* InAl2Ga2Sb5 [Cc]: DFT-PBEsol electron effective mass m* 0.03 m0
* Au2 F12 Sr1 [P$\bar{4}$m2]: r²SCAN+D3(BJ) electron effective mass m* 1.45 m0
* Cu2 Mg1 S2 Se2 Si1 [C2]: DFT (LDA) electron effective mass m* 0.18 m0
* La1 Na2 Se4 Y1 [P2/m]: DFT-r2SCAN (remark: doubtful) electron effective mass m* 0.55 m0
* Cd1 Pb5 Se1 Te5 [P3m1], -2.4% biaxial strain in (0001), no Poisson relaxation: DFT-r2SCAN electron effective mass m* 0.20 m0
* Ag1 Al1 Cu1 In1 Se4 [I$\bar{4}$]: DFT-HSE06 electron effective mass m* 0.13 m0
* Hg1 S1 Se1 Zn1 [P3m1], under biaxial strain of -3% in the (10$\bar{1}$0) plane: DFT-PBEsol (remark: doubtful: the gap is so narrow that the bands may be inverted) electron effective mass m* 0.05 m0
* Au1 O2 Y1 [C2/m], constrained to the AuBiO$_{2}$ lattice: DFT (LDA) electron effective mass m* 0.43 m0
* Ag2 Cs2 Hf1 S4 [C222]: DFT-r2SCAN electron effective mass m* 0.38 m0
* Ag2 Al2 S3 Te1 [C2]: N12-SX electron effective mass m* 0.24 m0
* Ba2SrCaTe4 [P2/m]: DFT-HSE06 (remark: doubtful) electron effective mass m* 0.36 m0
* Ag2 Li1 Se4 Ta1 [I$\bar{4}$]: DFT-HSE06 (remark: doubtful) electron effective mass m* 0.75 m0